Relaxed structures from a DFT study of the gas-phase oxidative addition Ru(Me-amd)2(CO) + HI → RuH(Me-amd)2I(CO); Me-amd: N,N'-dimethylacetamidinate

They can include metastable forms and fragments. Learned potentials proposed many of the starting structures.

A free molecule (9 C, 19 H, 1 I, 4 N, 1 O and 1 Ru atoms, singlet), relaxed in ωB97X-D3(BJ):
35
pbc="F F F"
Ru -0.81 0.438 0.642
C 0.733 -0.505 -2.071
H 0.911 -1.525 -1.697
H 1.601 -0.228 -2.694
H -0.163 -0.534 -2.717
N 0.559 0.387 -0.954
C 0.625 1.709 -1.026
C 1.125 2.497 -2.2
H 0.283 2.68 -2.887
H 1.902 1.945 -2.745
H 1.533 3.467 -1.887
N 0.096 2.224 0.072
C -0.278 3.601 0.266
H -1.3 3.791 -0.108
H -0.256 3.84 1.34
H 0.414 4.287 -0.248
C -2.203 -2.425 -0.073
H -2.201 -3.451 0.33
H -3.205 -1.998 0.071
H -2.023 -2.472 -1.161
N -1.232 -1.593 0.593
C -0.052 -1.942 1.061
C 0.558 -3.314 1.016
H 1.147 -3.508 1.923
H 1.23 -3.397 0.147
H -0.216 -4.086 0.924
N 0.536 -0.855 1.548
C 1.953 -0.697 1.755
H 2.425 -1.647 2.059
H 2.452 -0.335 0.839
H 2.13 0.041 2.553
C -2.204 0.616 1.898
O -3.058 0.696 2.649
H -0.319 1.15 1.92
I -2.694 1.144 -1.139

The reactants' complex (9 C, 19 H, 1 I, 4 N, 1 O and 1 Ru atoms, singlet), relaxed in ωB97X-D3(BJ):
35
pbc="F F F"
Ru -1.186 0.214 0.608
C 1.951 -0.027 1.214
H 2.3 0.14 0.175
H 2.673 -0.703 1.705
H 1.995 0.941 1.736
N 0.61 -0.535 1.266
C 0.256 -1.805 1.086
C 1.22 -2.96 1.106
H 0.704 -3.916 1.259
H 1.959 -2.831 1.91
H 1.766 -3.012 0.15
N -1.039 -1.862 0.846
C -1.819 -3.031 0.548
H -2.768 -3.005 1.11
H -2.076 -3.076 -0.527
H -1.304 -3.97 0.809
C 0.351 -0.562 -2.283
H 0.43 -0.132 -3.298
H -0.25 -1.481 -2.363
H 1.371 -0.865 -1.971
N -0.276 0.325 -1.34
C 0.054 1.595 -1.165
C 1.028 2.361 -2.021
H 0.75 3.421 -2.092
H 1.082 1.942 -3.035
H 2.036 2.307 -1.577
N -0.554 2.087 -0.092
C -0.25 3.355 0.518
H 0.624 3.293 1.196
H -1.108 3.681 1.125
H -0.045 4.147 -0.223
C -1.8 0.563 2.299
O -2.157 0.821 3.367
I -3.5 0.667 -0.567
H -3.027 1.915 -1.479

An intermediate (9 C, 19 H, 1 I, 4 N, 1 O and 1 Ru atoms, singlet), relaxed in ωB97X-D3(BJ):
35
pbc="F F F"
Ru -0.458 0.328 -1.124
C -3.367 -0.358 0.126
H -3.697 0.692 0.101
H -3.797 -0.822 1.028
H -3.788 -0.867 -0.76
N -1.928 -0.407 0.124
C -1.178 -1.398 0.604
C -1.711 -2.566 1.381
H -2.561 -2.269 2.01
H -2.062 -3.334 0.672
H -0.938 -3.012 2.019
N 0.079 -1.223 0.237
C 1.113 -2.222 0.31
H 1 -2.889 1.181
H 2.095 -1.731 0.396
H 1.128 -2.849 -0.601
C -0.297 1.856 1.683
H -0.307 0.918 2.267
H 0.32 2.596 2.219
H -1.328 2.237 1.643
N 0.185 1.639 0.345
C 1.447 1.592 -0.041
C 2.632 2.018 0.776
H 3.453 2.365 0.135
H 2.358 2.829 1.464
H 2.996 1.168 1.374
N 1.486 1.057 -1.251
C 2.662 0.599 -1.946
H 3.559 1.162 -1.642
H 2.85 -0.474 -1.765
H 2.528 0.734 -3.03
C -1.341 1.693 -2.039
O -1.909 2.53 -2.573
I -1.304 -1.654 -2.757
H 0.08 0.063 -2.568

The reactants' complex (9 C, 19 H, 1 I, 4 N, 1 O and 1 Ru atoms, singlet), relaxed in ωB97X-D3(BJ):
35
pbc="F F F"
Ru 0.269 -0.01 -1.248
C 0.643 1.545 1.706
H -0.089 1.009 2.344
H 1.468 1.881 2.36
H 0.139 2.445 1.323
N 1.096 0.752 0.592
C 1.875 -0.327 0.736
C 2.61 -0.648 2.01
H 1.887 -0.92 2.796
H 3.167 0.233 2.364
H 3.312 -1.482 1.886
N 1.854 -1.054 -0.361
C 2.548 -2.287 -0.608
H 3.372 -2.468 0.101
H 2.977 -2.275 -1.623
H 1.857 -3.148 -0.556
C -1.986 2.378 -1.631
H -1.876 2.488 -2.722
H -1.397 3.187 -1.16
H -3.048 2.548 -1.384
N -1.519 1.083 -1.223
C -2.051 0.294 -0.31
C -3.29 0.563 0.5
H -3.011 0.933 1.501
H -3.873 -0.359 0.632
H -3.93 1.315 0.023
N -1.285 -0.786 -0.165
C -1.334 -1.702 0.939
H -0.859 -2.651 0.645
H -2.37 -1.929 1.247
H -0.794 -1.324 1.83
C -0.109 -0.965 -2.767
O -0.321 -1.593 -3.714
I 2.068 1.663 -2.225
H 2.002 1.61 -3.839
